Calculated properties

Calculations on Sr2CrVO6 [P4/mmm] (P4/mmm order with 33% unlike pairs) with PBE yield a density of 5.394 g/cm³ and a mean distance to the nearest neighbour of 2.070 Å.